First-principles data

| crystal | space group | case | method | DOS within ~0.4 eV of E_F [states/eV per atom] |
|---|---|---|---|---|
| SrNiCuSi | P-6m2, no. 187 | Cu(i)×, calculated in a cell of 32 atoms | hybrid DFT (HSE06) | 0.373 |